Computed values

C3Hf5Sn2 (space group C2/m), neutral Sn-site vacancy, vs. pure elements, 30 atoms/cell; HSE06 (remark: doubtful: it includes the strain energy of another functional's geometry); formation energy E_f: 2.72 eV
CdSe3Zn2 (space group I-4m2), neutral Zn-on-Cd antisite, vs. pure elements, 30 atoms/cell; r2SCAN; formation energy E_f: -0.16 eV